DFT results

DFT-r2SCAN run on Ir2CaBa7O12 (R32, No. 155) finished: volume = 17 Å³/atom
r²SCAN + SOC run on Sr3BaGe2 (Pmc2_1, No. 26) (remark: The undoped crystal's own electrons and holes change the coefficient by 10 μV/K or more up to 10¹⁸ per cm³ at 600 K and up to 10¹⁹ at 900 K, and the second set's often at heavier doping and lower temperature too. Those values, of which some even have their sign reversed, hang on the gap, and on giving electrons and holes the same relaxation time. r2SCAN usually makes a gap too narrow. HSE06 gives these bands a gap of 0.54 eV) finished: undoped Seebeck coefficient (a, 300 K) = -22 μV/K, undoped Seebeck coefficient (a, 600 K) = -72 μV/K, undoped Seebeck coefficient (a, 900 K) = -124 μV/K, undoped Seebeck coefficient (b, 300 K) = -402 μV/K, undoped Seebeck coefficient (b, 600 K) = -275 μV/K, undoped Seebeck coefficient (b, 900 K) = -223 μV/K